r2SCAN+D3(BJ) gives LuAlLa6O2 in Pmma a formation energy of -1.34 eV/atom.

HSE06 hybrid DFT predicts that W$_{3}$Cr$_{2}$Sc in Cm, #8 has a formation energy of 0.52 eV/atom.